Within DFT (r2SCAN), an O atom (bonded to 2 In, 1 Ga and 1 Zn; 3.70 Å from the defect) at interstitial H (charge -1; as a hydroxyl; nearest metals Zn at 2.5 Å, In at 2.5 Å, In at 2.5 Å, In at 2.7 Å and Zn at 2.9 Å) in In-Ga-Zn oxide (amorphous, 4:2:3 metal atomic ratio) (remark: not checked against measurements; a learned potential made the glass; it may ionize in a larger cell; metals trap two of the electrons, and in HSE06 such forms are almost never as stable as charge +1; without the cell's charged background, about 0.2 eV higher per unit of positive charge; with the core hole its sign may differ) is found to have an initial-state chemical shift of the O 1s binding energy from its mean in the defect-free film of -0.39 eV and an O 1s binding energy shift in the initial-state approximation, relative to the same atom without the defect of -0.17 eV.

the gas-phase reaction Cu(hfac)(C2Me2) → Cu(hfac) + butyne (C2Me2: 2-butyne, butyne: 2-butyne, hfac: hexafluoroacetylacetonato) was studied in a collision-limit estimate on CCSD(T)//PBE0-D3(BJ) (remark: not checked against measurements), where its upper bound on log10(k∞/s⁻¹) at 200 °C equals -0.7, its upper bound on log10(k∞/s⁻¹) at 300 °C equals 2.7 and its upper bound on log10(k∞/s⁻¹) at 400 °C equals 5.1.

The initial uptake of tris(dimethylamino)silane with no inhibitor on bare Ru(0001) versus amorphous SiO2 with 4.1 OH per nm² (precursor at 10 Pa) was studied in transition-state theory on optB88-vdW//r2SCAN+rVV10 (no better than guessing on published processes) (remark: r2SCAN+rVV10 missed its lab check on sticking probabilities; first steps on ideal surfaces, not a film's selectivity; one patch of a glass that a learned potential made; the slab has a lower form; this approach missed its lab check on selectivity; uptake on Ru(0001) may be too high), where its log10 of the uptake rate ratio of Ru(0001) to SiO2 at 150 °C equals 0.2, its log10 of the uptake rate ratio of Ru(0001) to SiO2 at 250 °C equals 1.2 and its log10 of the uptake rate ratio of Ru(0001) to SiO2 at 350 °C equals 2.2.

Within ωB97M-V//ωB97X-D3(BJ), gaseous SnBr3 (name: tin tribromide) is found to have an energy change on structural relaxation of the cation after vertical ionization of -0.89 eV and an anion relaxation energy (E_relaxed − E_neutral geometry) of -0.71 eV.

Within r2SCAN+rVV10, the etch step (*Ge)2(*GeH)SiF + HF(g) → (*Ge)2SiF2 + *GeH2 (HF breaking the Si-Ge dimer bond; Ge in place of three of the site's Si neighbours) on dimer-reconstructed Si(100)-(2×1) surface with each dimer atom capped by one H (surface area of 1.18 nm² per cell) is found to have a zero-point correction to the activation barrier from the adsorbed state of -0.09 eV, a ZPE correction to the transition-state energy (vs. separated reactants) of -0.02 eV, a ZPVE correction to the adsorption energy before reaction of 0.07 eV and a ZPVE correction to ΔE_rxn (product relative to separated reactants) of 0.03 eV.

the reaction Si2H6* + Br* → SiH3SiH2* + HBr* on Si/Ti-terminated C54-TiSi2(131) (axes a < b < c) was studied in rev-vdW-DF2 (remark: not checked against measurements; an adsorbate has partly split), where its reaction energy at infinite separation of the adsorbed species equals 1.47 eV.

Within RPBE on rescaled r2SCAN geometries, a freestanding (112) thin film (t = 1.09 nm) of tantalum phosphide [#109] (10-atomic-layer slab, asymmetrically terminated, topmost layer Ta, 300 K, J ∥ [11-1]) (remark: not checked against measurements; functionals differ widely on its moments) is found to have a width-normalised ballistic conductance for a chemical potential shift of -0.2 eV of 3.40 G₀/nm, a width-normalised ballistic conductance for a chemical potential shift of -0.1 eV of 3.33 G₀/nm, a width-normalised ballistic conductance for a chemical potential shift of +0.1 eV of 2.86 G₀/nm and a width-normalised ballistic conductance for a chemical potential shift of +0.2 eV of 3.29 G₀/nm.

Sb replacing Al in zinc-blende aluminium phosphide (q = +2, defect density 1×10²⁰ cm⁻³, without phonon-carrier scattering) was studied in PBEsol (partly with r2SCAN force constants) + T-matrix and Boltzmann transport (remark: the same calculation in r2SCAN missed its lab check on dopants that give free carriers; the defect's scattering is probably a little low), where its LTC at room temperature with a 20 nm boundary MFP equals 8.92 W/(m·K), its LTC at room temperature with a 100 nm boundary MFP equals 16.3 W/(m·K) and its LTC at room temperature with a 1000 nm boundary MFP equals 24.8 W/(m·K).

The reaction [C5H7O2]* + Mo(C6H6)2 → [C5H7O2]Mo(C6H6)* + C6H6 at a full inhibitor layer of acetylacetone (enol) (bound by Hacac + NH2* → C5H7O2* + NH3; 3.4 per nm²) on a-Si3N4 with 4.3 NH2/nm² and 4.3 NH/nm² (A = 1.16 nm² per cell) was studied in HSE06-D3(BJ)//r2SCAN+rVV10 (remark: not checked against measurements; a structure isn't fully relaxed; its edge-sharing tetrahedra may be unusually reactive; one patch of a glass that a learned potential made; the slab has a lower form), where its reaction energy before product desorption, relative to the separated reactants equals 0.86 eV and its net reaction energy with reactants and products at infinite separation equals 1.37 eV.

Within HSE06 on r2SCAN geometries, an O atom (neighbours Ga at 1.85 Å (which has 3 O), In at 2.18 Å (5 O), In at 2.20 Å (6 O); 3.18 Å from the defect) at an O vacancy (charge +1; the missing O was bonded to 1 Ga and 3 Zn; nearest metals Ga at 1.8 Å, Zn at 2.1 Å, Zn at 2.9 Å, Zn at 3.1 Å and Ga at 3.3 Å) in a-InGaZnO4 (cooling rate 3 K/ps) (remark: a learned potential made the glass; it may ionize in a larger cell; this form is never the stable one in HSE06) is found to have a s contribution to the local spin moment in the PAW sphere of 0.005 electrons and a p-orbital spin population in the atom's PAW sphere of 0.052 electrons.

Mg and Nb co-doped wurtzite GaN (16.7% and 8.33% of cation sites, respectively) (zero pressure, single Ga36Mg8Nb4N48 SQS realization, uniform (no nucleation or domain walls) switching through the layered hexagonal structure) was studied in HSE06 on r2SCAN+rVV10 geometries, where its calculated band gap (at the transition state) equals 1.9 eV.

Within harmonic transition-state theory on optB88-vdW//rev-vdW-DF2, CHOH(a) → CH(a) + OH(a), θ-CuAl2(001), Al termination (remark: the same calculation in rev-vdW-DF2 missed its lab check on barriers) is found to have a log₁₀ of the forward rate constant k_f (s⁻¹) at 200 °C of 11.0, a log₁₀ of the forward rate constant k_f (s⁻¹) at 300 °C of 11.5, a log₁₀ of the forward rate constant k_f (s⁻¹) at 400 °C of 11.8 and a 300 °C reverse rate constant per site at unit coverages, log10(k/s⁻¹) of -4.5.

One Ne atom in amorphous Si40C44H60 (SiC:H, [H] = 42 at.%) (at the minimum-energy site of one simulation cell, centre 2.93 Å from the closest atom of the guest-free glass, closest contact Ne···H = 2.93 Å) was studied in PBE0-D3(BJ) on r2SCAN+rVV10 geometries (remark: not checked against measurements; the glass is a bond-switching model), where its incorporation energy relative to the isolated gas species (negative if bound) equals -0.10 eV.

The reaction Mo(CO)6 → Mo(CO)5* + CO* at a full inhibitor layer of butanal (bound by butanal → C4H7O* + ½ H2; 5.9 per nm²) on pristine Mo(110) (A = 1.54 nm² per cell) was studied in rev-vdW-DF2//r2SCAN+rVV10 (remark: not checked against measurements; from a constrained structure, not a true saddle), where its ΔE‡ relative to the separated reactants equals 4.68 eV, its activation barrier from the adsorbed state equals 5.08 eV and its shift of the transition-state energy by the inhibitor, inhibited less uninhibited surface, each at its best site equals 9.31 eV.

Within optB88-vdW on rev-vdW-DF2 geometries, an ordered monolayer of the thiol C2H6S (R-SH → RS* + ½ H2, R = ethyl) on clean copper (111) surface (4.55 molecules/nm², 1 per cell) (remark: not checked against measurements; without the metal adatoms that real thiolates bind) is found to have a reaction energy per molecule relative to the uncoated surface and gas-phase molecules (negative = favorable) of -1.25 eV.

Within hybrid DFT (HSE06), wurtzite-type AlN with yttrium substituted on 25% of the cation sites (fully relaxed, single Al36Y12N48 SQS) is found to have an ε_⊥^S (static, E ⊥ c) of 9.64 and a static dielectric constant along c at fixed strain of 12.49.